Simulation summary

Formula, System, Functional, Remark, Result
AlCl3 adsorbed on α-cristobalite SiO2(101) with 4.9 Si-CH3 per nm², "coverage 0.61 per nm², intact", ωB97M-V//r2SCAN+rVV10, "not checked against measurements; counts from the monomer, though the vapour can be largely dimers", adsorption energy (negative if bound) -0.91 eV
"Hf(MeCp)2Me(OMe) adsorbed on hydroxylated monoclinic HfO2(-111), with 2.3 terminal OH and 2.3 bridging OH per nm²", "adsorbed as the whole molecule, 0.76 per square nanometre", RPBE-D3//r2SCAN+rVV10, not checked against measurements, adsorption energy (negative if bound) -1.21 eV
"W(NtBu)2(NMe2)2 adsorbed on Si(110), with one H on each top Si atom", "adsorbed as the whole molecule, 0.60 per square nanometre", r2SCAN+rVV10, not checked against measurements, adsorption energy (negative if bound) -0.64 eV
AlHCl2 on the Al/Co-terminated (110) surface of CoAl, -, optB88-vdW//rev-vdW-DF2, the same calculation in rev-vdW-DF2 missed its lab check, "adsorption energy (negative if bound) -2.67 eV; formation energy (against Al(s), HCl(g) and H2(g)) -4.58 eV"